First-principles data

the reaction CH3Cl* → CH3* + Cl* on Mo/Si-terminated tetragonal MoSi2(110) was studied in harmonic transition-state theory on RPBE//rev-vdW-DF2, where its log10 of the forward rate constant in s⁻¹ (200 °C) equals 7.7, its log10 of the forward rate constant in s⁻¹ (300 °C) equals 8.9, its log10 of the forward rate constant in s⁻¹ (400 °C) equals 9.7, its log10 of the backward rate constant in s⁻¹ (300 °C, per site at unit coverages) equals 0.6 and its log10 of the reaction probability per collision from the gas (300 °C) equals -5.8.

CH₃CH₂CH₃* → CH₃CH₂CH₂* + H* on Ir(100) was studied in harmonic transition-state theory on rev-vdW-DF2 (remark: this method missed its lab check on barriers), where its log10 of the forward rate constant in s⁻¹ (200 °C) equals 9.3, its log10 of the forward rate constant in s⁻¹ (300 °C) equals 9.8, its log10 of the forward rate constant in s⁻¹ (400 °C) equals 10.1, its log10 of the backward rate constant in s⁻¹ (300 °C, per site at unit coverages) equals 6.5 and its log10 of the reaction probability per collision from the gas (300 °C) equals -1.6.

AlCl₂I* → AlClI* + Cl* on the Al-terminated Ni₂Al₃(101̄1) surface was studied in harmonic transition-state theory on rev-vdW-DF2 (remark: this method missed its lab check on barriers), where its log10 of the forward rate constant in s⁻¹ (200 °C) equals 9.1, its log10 of the forward rate constant in s⁻¹ (300 °C) equals 9.8, its log10 of the forward rate constant in s⁻¹ (400 °C) equals 10.3, its log10 of the backward rate constant in s⁻¹ (300 °C, per site at unit coverages) equals 9.6 and its log10 of the reaction probability per collision from the gas (300 °C) equals 0.0.

the reaction Al(EtCp)Cl2* → Al(EtCp)Cl* + Cl* on Al/Ru-terminated RuAl(110) was studied in harmonic transition-state theory on rev-vdW-DF2 (remark: this method missed its lab check on barriers; an adsorbate's ring lies on the surface, and has nearly left its metal), where its log10 of the forward rate constant in s⁻¹ (200 °C) equals 8.5, its log10 of the forward rate constant in s⁻¹ (300 °C) equals 9.2, its log10 of the forward rate constant in s⁻¹ (400 °C) equals 9.7 and its log10 of the backward rate constant in s⁻¹ (300 °C, per site at unit coverages) equals 9.9.

Within harmonic transition-state theory on rev-vdW-DF2, the reaction TaCp2N* → TaCpN* + (Cp)* on N-terminated ε-TaN(10-11) (remark: this method missed its lab check on barriers; an adsorbate's ring lies on the surface, and has nearly left its metal) is found to have a log10 of the forward rate constant in s⁻¹ (200 °C) of 10.2, a log10 of the forward rate constant in s⁻¹ (300 °C) of 10.8 and a log10 of the forward rate constant in s⁻¹ (400 °C) of 11.1.

the surface reaction NH₃(ads) + F(ads) → NH₂(ads) + HF(ads) on Hf/N-terminated HfN(100) was studied in harmonic transition-state theory on optB88-vdW//rev-vdW-DF2 (remark: the same calculation in rev-vdW-DF2 missed its lab check on barriers; freeing the products takes more than this barrier; the path's real top is probably higher; only an estimate, as no saddle converged; a reactant or product has no intact minimum), where its log10 of the forward rate constant in s⁻¹ (200 °C, per site at unit coverages) equals -5.0, its log10 of the forward rate constant in s⁻¹ (300 °C, per site at unit coverages) equals -1.9 and its log10 of the forward rate constant in s⁻¹ (400 °C, per site at unit coverages) equals 0.2.

the cleavage of CCC* into C2* and C* on Al/Cu-terminated θ-CuAl₂(101) was studied in harmonic transition-state theory on optB88-vdW//rev-vdW-DF2 (remark: the same calculation in rev-vdW-DF2 missed its lab check on barriers; the surface itself rearranges), where its log10 of the forward rate constant in s⁻¹ (200 °C) equals -2.2, its log10 of the forward rate constant in s⁻¹ (300 °C) equals 0.5, its log10 of the forward rate constant in s⁻¹ (400 °C) equals 2.3 and its log10 of the backward rate constant in s⁻¹ (300 °C, per site at unit coverages) equals 4.2.

the reaction CHNH* → CH* + NH* on Al-terminated NiAl(100) was studied in harmonic transition-state theory on rev-vdW-DF2 (remark: this method missed its lab check on barriers), where its log10 of the forward rate constant in s⁻¹ (200 °C) equals 2.3, its log10 of the forward rate constant in s⁻¹ (300 °C) equals 4.3, its log10 of the forward rate constant in s⁻¹ (400 °C) equals 5.8 and its log10 of the backward rate constant in s⁻¹ (300 °C, per site at unit coverages) equals 2.2.

Within harmonic transition-state theory on optB88-vdW//rev-vdW-DF2, CH₂CO* → CH₂* + CO* on Rh(100) (remark: the same calculation in rev-vdW-DF2 missed its lab check on barriers) is found to have a log10 of the forward rate constant in s⁻¹ (200 °C) of 7.3, a log10 of the forward rate constant in s⁻¹ (300 °C) of 8.5, a log10 of the forward rate constant in s⁻¹ (400 °C) of 9.4, a log10 of the backward rate constant in s⁻¹ (300 °C, per site at unit coverages) of 3.0 and a log10 of the reaction probability per collision from the gas (300 °C) of 0.0.

the elementary step CH₃CH(CH₃)OH* → CH₃CH(CH₃)O* + H* on O-covered Mo(110) with 10.7 preadsorbed O atoms per nm² (supercell area of 1.12 nm²) was studied in harmonic transition-state theory on r2SCAN+rVV10//rev-vdW-DF2 (remark: the same calculation in rev-vdW-DF2 missed its lab check on clean surfaces' barriers; the layer has a lower arrangement that the search missed; may be too fast, as any rise to the separated fragments isn't counted), where its log10 of the forward rate constant in s⁻¹ (200 °C) equals 6.8, its log10 of the forward rate constant in s⁻¹ (300 °C) equals 7.9 and its log10 of the forward rate constant in s⁻¹ (400 °C) equals 8.7.

the reaction H2* → 2 H* on Al/Rh-terminated RhAl(110) precovered with 15.8 Al per nm² (1.01 nm² cell) was studied in harmonic transition-state theory on RPBE//rev-vdW-DF2 (remark: the surface itself rearranges), where its log10 of the forward rate constant in s⁻¹ (200 °C) equals 0.1, its log10 of the forward rate constant in s⁻¹ (300 °C) equals 1.7, its log10 of the forward rate constant in s⁻¹ (400 °C) equals 2.8, its log10 of the backward rate constant in s⁻¹ (300 °C, per site at unit coverages) equals 3.1 and its log10 of the reaction probability per collision from the gas (300 °C) equals -10.3.

the reaction Ti(N(CH3)2)2Cl2* + SiCl3* → Ti(N(CH3)2)2Cl* + SiCl4* on Si/Ti-terminated C54-TiSi2(131) (axes a < b < c) was studied in harmonic transition-state theory on RPBE//rev-vdW-DF2 (remark: close to its periodic image, so may depend on the cell's size; only an estimate, as no saddle converged; further bonds break past the saddle), where its log10 of the forward rate constant in s⁻¹ (200 °C, per site at unit coverages) equals 0.6, its log10 of the forward rate constant in s⁻¹ (300 °C, per site at unit coverages) equals 2.9, its log10 of the forward rate constant in s⁻¹ (400 °C, per site at unit coverages) equals 4.6 and its log10 of the backward rate constant in s⁻¹ (300 °C, per site at unit coverages) equals 9.8.

the reaction Ru(C2H5)Cp(CO)2* → Ru(CH3CH)Cp(CO)2* + H* on Ru(10-15) precovered with 8.9 O per nm² (1.69 nm² cell) was studied in harmonic transition-state theory on r2SCAN+rVV10//rev-vdW-DF2 (remark: the same calculation in rev-vdW-DF2 missed its lab check on clean surfaces' barriers; the layer rearranges into a higher form than its reference, and a lower one may exist; the layer has a lower arrangement that the search missed; the search may have missed a lower arrangement of the layer; may be too fast, as any rise to the separated fragments isn't counted), where its log10 of the forward rate constant in s⁻¹ (200 °C) equals 3.9, its log10 of the forward rate constant in s⁻¹ (300 °C) equals 5.5 and its log10 of the forward rate constant in s⁻¹ (400 °C) equals 6.6.

the bond-breaking step that turns adsorbed CH₃ into adsorbed CH₂ plus hydrogen adatom on Co/Si-terminated CoSi₂(110) was studied in harmonic transition-state theory on rev-vdW-DF2 (remark: this method missed its lab check on barriers), where its log10 of the forward rate constant in s⁻¹ (200 °C) equals 7.3, its log10 of the forward rate constant in s⁻¹ (300 °C) equals 8.2, its log10 of the forward rate constant in s⁻¹ (400 °C) equals 8.8 and its log10 of the backward rate constant in s⁻¹ (300 °C, per site at unit coverages) equals 7.5.

Within harmonic transition-state theory on r2SCAN+rVV10//rev-vdW-DF2, the reaction AlH3(N(CH3)3)* → AlH3* + N(CH3)3* on Al-terminated γ-TiAl(110) precovered with 8.8 Cl per nm² (supercell area of 1.37 nm²) (remark: the same calculation in rev-vdW-DF2 missed its lab check on clean surfaces' barriers; the surface itself rearranges; the layer rearranges into a lower form than its reference; an adsorbed state may be short-lived; it may split as it lands; the layer has a lower arrangement that the search missed; counts from the reactant's rearranged layer; the search may have missed a lower arrangement of the layer; may include a further rebuilding of the surface; the layer is metastable; only an estimate, as no saddle converged; the slab's lower magnetic state isn't used; may be too fast, as any rise to the separated fragments isn't counted) is found to have a log10 of the forward rate constant in s⁻¹ (200 °C) of 2.1, a log10 of the forward rate constant in s⁻¹ (300 °C) of 4.1 and a log10 of the forward rate constant in s⁻¹ (400 °C) of 5.6.

Within harmonic transition-state theory on rev-vdW-DF2, the reaction CuI* + H* → Cu* + HI* on Al/Cu-terminated η2-CuAl(001) (axes b < c < a) (remark: this method missed its lab check on barriers; no saddle, and the path may rise further) is found to have a log10 of the forward rate constant in s⁻¹ (200 °C, per site at unit coverages) of -8.7, a log10 of the forward rate constant in s⁻¹ (300 °C, per site at unit coverages) of -4.9, a log10 of the forward rate constant in s⁻¹ (400 °C, per site at unit coverages) of -2.3 and a log10 of the backward rate constant in s⁻¹ (300 °C, per site at unit coverages) of 12.1.

the elementary step SiH₄* → SiH₃* + H* on the Si termination of NbSi₂(101̄2) at 6.5 nm⁻² Br precoverage (supercell area of 1.53 nm²) was studied in harmonic transition-state theory on r2SCAN+rVV10//rev-vdW-DF2 (remark: the same calculation in rev-vdW-DF2 missed its lab check on clean surfaces' barriers; the surface itself rearranges), where its log10 of the forward rate constant in s⁻¹ (200 °C) equals 3.6, its log10 of the forward rate constant in s⁻¹ (300 °C) equals 4.8, its log10 of the forward rate constant in s⁻¹ (400 °C) equals 5.6, its log10 of the backward rate constant in s⁻¹ (300 °C, per site at unit coverages) equals 4.8 and its log10 of the reaction probability per collision from the gas (300 °C, if the layer doesn't block it) equals -7.5.

the reaction SiH3N(CH3)2* → N(CH3)2* + SiH3* on Ni-terminated δ-Ni2Si(100) (axes b < a < c) precovered with 3.8 N(CH3)2 per nm² (1.05 nm² cell) was studied in harmonic transition-state theory on r2SCAN+rVV10//rev-vdW-DF2 (remark: the same calculation in rev-vdW-DF2 missed its lab check on clean surfaces' barriers; the surface itself rearranges; the layer rearranges into a higher form than its reference, and a lower one may exist; the barrier may be too high, as the path starts above the reactants' lowest state; may include the slab's own magnetism; may be too fast, as any rise to the separated fragments isn't counted), where its log10 of the forward rate constant in s⁻¹ (200 °C) equals -8.0, its log10 of the forward rate constant in s⁻¹ (300 °C) equals -4.6 and its log10 of the forward rate constant in s⁻¹ (400 °C) equals -2.3.

Within harmonic transition-state theory on rev-vdW-DF2, the reaction Al(CH3CH(CH2)CH3)2Cl* → Al(CH3CH(CH2)CH3)2* + Cl* on Al-terminated D023-ZrAl3(110) (remark: this method missed its lab check on barriers) is found to have a log10 of the forward rate constant in s⁻¹ (200 °C) of 11.6, a log10 of the forward rate constant in s⁻¹ (300 °C) of 11.8, a log10 of the forward rate constant in s⁻¹ (400 °C) of 12.0, a log10 of the backward rate constant in s⁻¹ (300 °C, per site at unit coverages) of 10.1 and a log10 of the reaction probability per collision from the gas (300 °C) of 0.0.

the reaction Ni(CH2CHCH2)(Cp)* → Ni(cyclo[CCHCHCHCH])(CH2CHCH2)* + H* on Ni/Si-terminated NiSi(111) precovered with 3.5 CH3 per nm² (supercell area of 1.16 nm²) was studied in harmonic transition-state theory on r2SCAN+rVV10//rev-vdW-DF2 (remark: the same calculation in rev-vdW-DF2 missed its lab check on clean surfaces' barriers; the layer rearranges into a higher form than its reference, and a lower one may exist; the barrier may be far too high, as the path may not begin at the reactant's lowest pose; may be too fast, as any rise to the separated fragments isn't counted), where its log10 of the forward rate constant in s⁻¹ (200 °C) equals 1.2, its log10 of the forward rate constant in s⁻¹ (300 °C) equals 3.3 and its log10 of the forward rate constant in s⁻¹ (400 °C) equals 4.8.

the reaction Si2H6* + Cl* → SiH3SiH2* + HCl* on Si-terminated PtSi(011) (axes b < a < c) precovered with 6.3 Cl per nm² (supercell area of 1.58 nm²) was studied in harmonic transition-state theory on optB88-vdW//rev-vdW-DF2 (remark: the same calculation in rev-vdW-DF2 missed its lab check on clean surfaces' barriers; the layer rearranges into a higher form than its reference, and a lower one may exist; the barrier may be too high, as the path starts above the reactants' lowest state; the surface itself rearranges), where its log10 of the forward rate constant in s⁻¹ (200 °C, per site at unit coverages) equals -4.9, its log10 of the forward rate constant in s⁻¹ (300 °C, per site at unit coverages) equals -2.0 and its log10 of the forward rate constant in s⁻¹ (400 °C, per site at unit coverages) equals 0.0.

Within harmonic transition-state theory on rev-vdW-DF2, the reaction Al(CH3)2Cl* → Al(CH3)2* + Cl* on Al-terminated Al3Ti(110) precovered with 6.4 I per nm² (1.4 nm² cell) (remark: this method missed its lab check on clean surfaces' barriers; the surface itself rearranges; the layer rearranges into a lower form than its reference; an adsorbed state may be short-lived; the layer has a lower arrangement that the search missed; the saddle has no imaginary mode on a rigid slab; counts from the reactant's rearranged layer; the top may be too high, as its layer is in a higher form than the reactant's; may be too fast, as any rise to the separated fragments isn't counted) is found to have a log10 of the forward rate constant in s⁻¹ (200 °C) of 4.0, a log10 of the forward rate constant in s⁻¹ (300 °C) of 5.4 and a log10 of the forward rate constant in s⁻¹ (400 °C) of 6.4.

the formation of ScI₂* and I* from ScI₃* on the Al/Sc-terminated Al₃Sc(111) slab with Al preadsorbed at an areal density of 16.4 nm⁻² (supercell area of 1.16 nm²) was studied in harmonic transition-state theory on r2SCAN+rVV10//rev-vdW-DF2 (remark: the same calculation in rev-vdW-DF2 missed its lab check on clean surfaces' barriers; the surface itself rearranges; the barrier may be too high, as the path starts above the reactants' lowest state; the saddle has no imaginary mode on a rigid slab; the saddle is mainly another motion than the bond's breaking; may be too fast, as any rise to the separated fragments isn't counted), where its log10 of the forward rate constant in s⁻¹ (200 °C) equals 3.9, its log10 of the forward rate constant in s⁻¹ (300 °C) equals 5.4 and its log10 of the forward rate constant in s⁻¹ (400 °C) equals 6.4.

the reaction SiH2Cl2* → SiHCl2* + H* on Si-terminated TaSi2(10-12) precovered with 11.8 Si per nm² (1.53 nm² cell) was studied in harmonic transition-state theory on optB88-vdW//rev-vdW-DF2 (remark: the same calculation in rev-vdW-DF2 missed its lab check on clean surfaces' barriers), where its log10 of the forward rate constant in s⁻¹ (200 °C) equals 4.3, its log10 of the forward rate constant in s⁻¹ (300 °C) equals 5.7, its log10 of the forward rate constant in s⁻¹ (400 °C) equals 6.7, its log10 of the backward rate constant in s⁻¹ (300 °C, per site at unit coverages) equals -2.7 and its log10 of the reaction probability per collision from the gas (300 °C) equals -5.4.